According to DFT-HSE06, the (0001) facet of Mg$_3$YSc$_3$ intermetallic in P6$_3$/m (7.8-Å-thick slab) has a computed band gap of 0.00 eV. According to optB88-vdW, a (100) film of AgCu4Al2 (about 8 Å thick (on the ordered crystal's own axes), with Ni for the outermost Ag) has a computed band gap of 0.00 eV. According to HSEsol, Ca$_2$CdAsSb (100) in Cmc2$_1$ (6.6-Å-thick slab) has a computed band gap of 0.73 eV. According to HSE12s, LuClBr$_2$ in C2/m has a computed band gap of 5.38 eV. At the DFT-HSE06 level, the (001) facet of Cu$_2$Al intermetallic in I4$_1$/amd (11.1-Å-thick slab) shows a computed band gap of 0.00 eV. According to mBEEF, WRu$_5$Al$_4$ intermetallic in P4/mmm has a computed band gap of 0.00 eV. According to DFT-PBEsol, the (11-20) surface of Zr2WVC4 in R3m (7.9 Å film) has a computed band gap of 0.00 eV. According to DFT-HSE06, the (100) facet of lanthanum platinum germanide (LaPtGe$_3$) in I4mm (6.7-Å-thick slab) has a computed band gap of 0.00 eV. At the DFT-HSE06 level, the (010) facet of YPdGa$_2$ intermetallic in Cmcm (10.0-Å-thick slab) shows a computed band gap of 0.00 eV. According to r2SCAN+D3(BJ), a sheet of HfZrS4 in C2/c (2 layers) has a computed band gap of 1.50 eV. At the HISS level, the (110) facet of MgHfCuZn intermetallic in F$\bar{4}$3m (6.7-Å-thick slab) shows a computed band gap of 0.00 eV. According to DFT-r2SCAN, TaTi$_2$Mo$_5$ intermetallic in Fmmm has a computed band gap of 0.00 eV. According to AM05, a (10$\bar{1}$0)-cut slab of La$_3$Pd$_6$Zn$_2$Al intermetallic (thickness t ≈ 10 Å (ordered-cell indices), Y substitution at the outermost La sites) has a computed band gap of 0.00 eV. At the HSE12s level, the (100) surface of SrNi2Si in Pmmn (4.0 Å film) shows a computed band gap of 0.00 eV. At the DFT-HSE06 level, radium magnesium sulfide (RaMg$_2$S$_3$) in Immm shows a computed band gap of 3.16 eV. According to HSE06+D3, a free-standing 2D crystal of LaH$_2$Cl in R$\bar{3}$m (2L) has a computed band gap of 3.18 eV. According to DFT-HSE06, Bi3Sb2Se in C2/m has a computed band gap of 0.00 eV. At the HISS level, a (110)-cut slab of YSc$_2$Cu intermetallic (approximately 8 Å thick, indexed in the unit cell of the ordered structure) shows a computed band gap of 0.00 eV. According to DFT-r2SCAN, ordered Cs0.5Rb0.5GdSe2 in P2/m, #10 has a computed band gap of 1.99 eV. According to DFT-PBEsol, the (110) facet of sodium oxide (NaO) in Cmce (10.7-Å-thick slab) has a computed band gap of 1.95 eV. According to vdW-DF2, Ag$_6$Cu intermetallic in R$\bar{3}$ has a computed band gap of 0.00 eV. At the HISS level, the (100) facet of indium gallium aluminum telluride (In$_2$GaAlTe$_4$) in C2 (10.5-Å-thick slab) (remark: doubtful: the cells may differ in a second way, such as a distortion that only some of them made, so their differences needn't come from the stated change) shows a computed band gap of 0.75 eV. At the DFT-HSE06 level, ordered NiBr$_{1.5}$Cl$_{0.5}$ in P1 shows a computed band gap of 2.12 eV. According to DFT-HSE06, L21 ZrCo$_2$Al (110) (8.5-Å-thick slab) has a computed band gap of 0.00 eV.